Calculated properties

Ga2AlP3 in P3m1, neutral vacant aluminum site, supercell size: 24 atoms | HSE06 hybrid DFT (remark: doubtful: the moment doesn't fit the electron count, so bands are partly filled on this k-mesh) | calculated largest energy gap near the Fermi level 1.236 eV | calculated electronic gap between occupied and empty levels 0.000 eV | total spin magnetic moment of the cell 1.5 μB | largest local magnetic moment (spin contribution) 0.229 μB
BeZn5O6 in P31m | GGA-PBE | bulk elastic modulus 139 GPa
BiSbSeTe2, free-standing 2D crystal | SevenNet-l3i5 (machine-learned potential) | ΔHf -0.3 eV/atom
LaSe, slab model of the (110) surface, roughly 8 Å in thickness, outermost La sites occupied by Lu | GGA-PBEsol | workfunction 3.4 eV
Ga3AlAs3Sb in P3m1, tin-for-gallium substitution (site 3 of 3), 1-in-12 replacement | GGA-PBE | calculated electronic gap between occupied and empty levels 0.000 eV
CdCl2 in R-3m, free-standing 2D crystal, number of layers: 1 | r2SCAN+rVV10 | cleavage energy Ecl 0.2 J/m2
MgZnO2 in P4/mmm, (110) surface, 10.7 Å film | GGA-PBE | electron affinity (EA) 3.4 eV
(100)-oriented Zr2Ga surface in I4/mcm, d_slab = 9.9 Å | optB88-vdW (remark: doubtful: it includes the strain energy of another functional's geometry) | surface energy per unit area 2.2 J/m2
CdIn2SnO6 in P-3m1, Hg substituting for In, 12.5% Hg | DFT-LDA (remark: doubtful: a missing or small moment may come from starting with too little spin, or none) | total spin magnetic moment of the cell 0.000 μB | largest local magnetic moment (spin contribution) 0.000 μB
SnPbSi2Ge4 in I-4 | GGA-PBEsol (remark: doubtful: it includes the strain energy of another functional's geometry) | ΔE_mix vs. I-42d SnSiGe2 and I-42d PbSiGe2 1.734 meV atom⁻¹
PbCdHgSeTe2 in Cm | r2SCAN meta-GGA | directionally averaged hole effective mass (harmonic mean) 0.614 m₀
rock salt HfC, scandium-for-hafnium substitution, 1-in-16 replacement | GGA-PBEsol | substitution energy 1.0 eV
TiMoSi4 in P2/c | PET-OMat-S (machine-learned potential) | volume per atom 14 Å³/atom
(10-10)-oriented Ga3AlIn2N6 surface in P31m, d_slab = 14.8 Å | HSE06@PBE | calculated direct band gap 2.404 eV
ilmenite-type ZnTiO3 in R-3, (0001) surface, 9.2 Å film | HSE06 hybrid DFT | ionization energy 7.6 eV
BN in P-6m2, sheet, 2 layers | rev-vdW-DF2 | frequency of the lowest Γ-point optical mode (negative values denote imaginary frequencies) 31.78 cm⁻¹